Calculated properties

When a substitutional La impurity at the Zr site next to a H interstitial (La_{Zr}–H_{i}) in baddeleyite (ZrO2) (charge -1, spin 1/2, about C1 symmetry, nucleus: Zr with 7 O at 2.04 to 2.26 Å, 3.34 Å from the atom with the most spin) is calculated with r2SCAN on HSE06 geometries (remark: not checked against measurements; this charge is never the stable one), the quadrupole coupling eQVzz/h of ⁹¹Zr is -26.0 MHz.